We ran DFT (PBE) on TaTi2NiSi4 [Pm] (remark: doubtful: the average over energy may be far from the value at the Fermi level itself, and can even change the other way) and found that its average DOS within approximately ±0.2 eV of the Fermi level is 0.512 states/eV per atom.